Calculated properties

Within HSE06 + spin-orbit coupling, hole transport in rhombohedral La<sub>2</sub>CoAlO<sub>6</sub> (R-3) is found to have a peak relaxation-time-normalized power factor at 300 K of 27 ×10¹⁰ W/(m K² s), a peak relaxation-time-normalized power factor at 600 K of 36 ×10¹⁰ W/(m K² s) and a peak relaxation-time-normalized power factor at 900 K of 36 ×10¹⁰ W/(m K² s).